Within HSE06 on r²SCAN geometries, an O atom (bonded to 1 In, 1 Ga and 1 Zn; 3.43 Å from the defect) at an O vacancy holding one H (charge -1; as H on metal; the missing O was bonded to 1 In, 1 Ga and 2 Zn; nearest metals Ga at 1.9 Å, Zn at 2.1 Å, In at 2.3 Å, Ga at 2.4 Å and Zn at 2.5 Å) in amorphous InGaZnO4 (cooled at 270 K/ps) (remark: such values missed their lab check; a learned potential made the glass; metals trap two of the electrons, and in HSE06 such forms are almost never as stable as charge +1) is found to have a ¹⁷O quadrupole coupling C_Q (eQV_zz/h) of 5.41 MHz.